DFT results

r2SCAN meta-GGA predicts that the (001) Ti4NbC4 surface in I4/m, no. 87 has an adsorption energy of F by r2SCAN of -2.099 eV.
r2SCAN meta-GGA predicts that La2Ni3IrGe4 in P4mm, no. 99 (remark: −2.18 eV on another face) has an adsorption energy of F by r2SCAN of -1.509 eV.
r2SCAN meta-GGA predicts that ScHf4N4 in I4/m, no. 87 has an adsorption energy of F by r2SCAN of -2.516 eV.
r2SCAN meta-GGA predicts that the (0001) MnAl5 surface in P-62m, no. 189 has an adsorption energy of F by r2SCAN of -1.399 eV.
r2SCAN meta-GGA gives the (110) full-Heusler Fe2VSi surface an adsorption energy of F by r2SCAN of -1.275 eV.
r2SCAN meta-GGA predicts that the (10-12) Hf3Zr2Ga3 surface in P63/mcm, no. 193 has an adsorption energy of F by r2SCAN of -2.796 eV.
r2SCAN meta-GGA predicts that the (110) DyNb2Ga4 surface in I4/mmm, no. 139 (slab: large) has an adsorption energy of F by r2SCAN of -1.758 eV.
r2SCAN meta-GGA predicts that the (001) surface of Sr2NbO4 in I4/mmm (slab: large) has an adsorption energy of F by r2SCAN of -3.094 eV.